Calculated properties

a-SiO2 with 4.1 surface OH sites per nm², band of the Si-O stretch of OH bonded to Si (mixed with the bend of OH bonded to Si; Si-O stretch of O bonded to Hf and Si; the higher in wavenumber of 2 such; 2 modes per cell) at the reacting site before the step O-H* + (O)2Hf(C5H5)(NMe2)* → (O)3Hf(C5H5)* + HNMe2 (earlier: HfCp(NMe2)3 binds at O-H and loses NMe2 as HNMe2, then the grafted group loses NMe2 as HNMe2 to another O-H), computational cell 1.5 nm² in area by PBEsol (remark: not checked against measurements; one small patch, and a learned potential made the glass) → infrared intensity I⊥ (per cell, field perpendicular to the surface plane) 13 km/mol
a-InGaZnO4 with 6.9 surface OH sites per nm², band of the bend of OH bonded to Ga and In (the 3rd highest in wavenumber of 4 such; 2 modes per cell) at the reacting site before the step O-H* + O-AlCl2* → (O)2AlCl* + HCl (earlier: AlCl3 monomer binds at O-H and loses Cl as HCl), computational cell 1.2 nm² in area by PBEsol (remark: not checked against measurements; one small patch, and a learned potential made the glass; other bonds also changed, which the equation doesn't show) → infrared intensity I⊥ (per cell, field perpendicular to the surface plane) 22 km/mol
hydroxylated monoclinic HfO2(-111), with 2.3 terminal OH and 2.3 bridging OH per nm², band of the bend of OH bonded to two Hf (the lower in wavenumber of 2 such; one mode per cell) at the reacting site before the step O-H* + InMe3 → O-InMe2* + CH4, 1.3 nm² cell by PBEsol (remark: not checked against measurements; rough, from few k-points) → IIR per cell (in-plane, x + y) 150 km/mol
H–Si(111) (one Si–H bond per surface Si), band of the antisymmetric Hf-N stretch of N bonded to two C and Hf (mixed with the rock of CH3 bonded to C; one mode per cell) at the reacting site after the step Si-H* + Hf(NEtMe)4 → Si-Hf(NEtMe)3* + HNEtMe, computational cell 1.2 nm² in area by PBEsol (remark: not checked against measurements; the product may have lower forms) → infrared intensity I⊥ (per cell, field perpendicular to the surface plane) 0.0 km/mol
β-Si3N4(0001) functionalized with NH2 at 6.0/nm² and NH at 6.0/nm², band of the Si-N stretch of NH2 bonded to Hf and Si (4 modes per cell) at the reacting site after the step N-H* + Hf(OMe)4 → N-Hf(OMe)3* + MeOH, computational cell 1.5 nm² in area by r2SCAN+rVV10 (remark: not checked against measurements; the product may have lower forms) → infrared intensity I⊥ (per cell, field perpendicular to the surface plane) 230 km/mol
adsorbate-free Ru(0001), band of the S-C stretch of CH2 bonded to C and S (one mode per cell) at the reacting site after the step EtSH → SEt* + H* (EtSH dissociates at a bond to H), computational cell 1.0 nm² in area by rev-vdW-DF2 (remark: not checked against measurements; the product may have lower forms) → infrared intensity I⊥ (per cell, field perpendicular to the surface plane) 0.6 km/mol
adsorbate-free Mo(110), band of the C-H stretch of CH2 bonded to C and two Mo (the lower in wavenumber of 2 such; one mode per cell) at the reacting site after the step Et* → CH2=CH2* + H* (earlier: Et is adsorbed alone), computational cell 1.1 nm² in area by r2SCAN+rVV10 (remark: not checked against measurements; the product may have lower forms) → infrared intensity I⊥ (per cell, field perpendicular to the surface plane) 0.1 km/mol
amorphous Al2O3 with 7.2 OH per nm², band of the bend of OH bonded to two Al (the 3rd highest in wavenumber of 3 such; one mode per cell) at the reacting site before the step O-H* + HfCl4 → O-HfCl3* + HCl, 1.1 nm² cell by rev-vdW-DF2 (remark: not checked against measurements; one small patch, and a learned potential made the glass; other bonds also changed, which the equation doesn't show; less sure, as it couples to atoms that were held) → infrared intensity I⊥ (per cell, field perpendicular to the surface plane) 2.7 km/mol
AlN(10-10), with one NH2 on each top Al and one H on each top N, band of the bend of NH bonded to Al and Hf (mixed with the Al-N stretch of NH2 bonded to Al; the lower in wavenumber of 2 such; one mode per cell) at the reacting site after the step N-H* + HfCl4 → N-HfCl3* + HCl, 0.9 nm² cell by r2SCAN+rVV10 (remark: not checked against measurements; noisy force constants; the product may have lower forms) → infrared intensity I⊥ (per cell, field perpendicular to the surface plane) 0.1 km/mol
bare Rh(111), band of the bend of CH bonded to two C and Rh (mixed with the in-plane vibration of H bonded to three Rh; the 6th highest in wavenumber of 6 such; 5 modes per cell) at the reacting site before the step C5H5* + H* → CpH (earlier: CpH dissociates at a bond to H), 1.0 nm² cell by rev-vdW-DF2 (remark: not checked against measurements) → infrared intensity I⊥ (per cell, field perpendicular to the surface plane) 19 km/mol
anatase TiO2(001) with a terminal OH density of 4.7 nm⁻², band of the O-H stretch of hydrogen-bonded OH bonded to Ti (the lower in wavenumber of 2 such; 2 modes per cell), computational cell 1.3 nm² in area by rev-vdW-DF2 (remark: not checked against measurements; the real surface's full reconstruction is left out) → infrared intensity I⊥ (per cell, field perpendicular to the surface plane) 32 km/mol
H2S/zb-ZnS(110) (one molecule per top-layer Zn, 1/3 dissociated into SH and H), band of the rock of SH2 bonded to Zn (mixed with the wag of SH2 bonded to Zn; 2 modes per cell) at the reacting site after the step S-H* + SiMe3(NMe2) → S-SiMe3* + HNMe2, computational cell 1.2 nm² in area by PBEsol (remark: not checked against measurements; the product may have lower forms) → infrared intensity I⊥ (per cell, field perpendicular to the surface plane) 0.5 km/mol